crystal & symmetry & case & method & remark & result & lab value \\
\hline
rhombohedral stannic sulfide & No. 166 & - & rev-vdW-DF2 & - & bulk modulus B 33 GPa & SnS2 (P-3m1): bulk modulus = 27.9 GPa \\
Li3AgSc4Se8 & P-3m1 & - & HSE12s & - & calculated bandgap 1.66 eV & - \\
monoclinic TiPt2Se5Te & No. 8 & - & BEEF-vdW & - & calculated direct gap Eg,dir 0.260 eV & - \\
rhombohedral K5AgAs2 & No. 166 & at the lattice parameters of Rb5AgAs2 & r²SCAN & - & average electron effective mass 0.19 m₀ & - \\
monoclinic Cd5S2SeTe2 & No. 8 & - & r²SCAN & doubtful & hole conductivity effective mass (directional harmonic mean) 0.256 m₀ & - \\
orthorhombic Cu2ZnGeTe3Se & No. 38 & ordered Cm structure with 42% unlike-atom pairs & SevenNet-l3i5 (machine-learned potential) & - & G_Hill 18.69 GPa; VRH-averaged elastic modulus E 49.99 GPa; highest Gamma-point phonon wavenumber of the calculated cell 228.5 1/cm; energy per atom referenced to the Cm-ordered phase with 50% unlike pairs 4.037 meV atom⁻¹; Poisson's ratio (Hill) 0.337; longitudinal wave speed cL in a polycrystal 3.663 km s⁻¹ & - \\
Sc2Rh4ZnSn & R-3m & - & r²SCAN & - & bulk modulus B 172 GPa & - \\
cubic NbCo2Pb & No. 225 & at the lattice parameters of NbCo2Sn & DFT-LDA & - & magnetic moment per atom 0.30 μB/atom & - \\
cubic Au2MoO4 & No. 227 & - & LDA+U & - & hole conductivity effective mass (directional harmonic mean) 2.298 m₀ & - \\
Ba2VO3 & C2/m & on the lattice of Sr2VO3 & r²SCAN & - & maximum spin magnetic moment on a single atom 1.974 μB & - \\
orthorhombic Zn5Ir6Al & No. 71 & - & r²SCAN & - & average volume per atom 13.5 Å³ per atom & - \\
tetragonal MnFe11Ag4Pd2Ni2 & No. 107 & - & PET-OMat-S (machine-learned potential) & - & average volume per atom 13.5 Å³ per atom & - \\